Crystal  Space group  Case  Theory  Result
rhombohedral In₂NAs  #160  -2% biaxial strain in the (0001) plane  PET-OMat-S (machine-learned potential)  lowest optical phonon at the zone centre (negative if imaginary) 53.05 cm⁻¹
orthorhombic MgSiN₂  #33  +3% uniaxial strain along [100], other dimensions held  GGA-PBEsol  hole mass (harmonic mean over directions) 1.380 m_e; energy relative to the unstrained cell 8.869 meV/atom; uniaxial stress, positive in tension 8.951 GPa